DFT results

Task: estimate the PET-MAD-S 1.6 (machine-learned potential) result for Ga2Al2N3P (space group Cmm2) (+1% biaxial strain in the (001) plane) (remark: without LO-TO splitting).
Answer: highest-frequency Γ mode without LO–TO splitting 623 cm^-1

Task: estimate the DFT (PBEsol) result for monoclinic Rb2SrCd2S4 (space group #12) ((001) biaxial strain, ε∥ = +2%, ε⊥ = 0) (remark: without LO-TO splitting).
Answer: highest-frequency Γ mode without LO–TO splitting 285 cm^-1